LaNiO₂ (space group P4/mmm), -2.4% biaxial strain in the (001) plane, other dimensions held by r2SCAN meta-GGA -> density of states within about 0.2 eV of the Fermi energy 0.130 states/eV per atom, spin polarisation near the Fermi level 50.60 %, highest spin moment of any atom 0.874 μ_B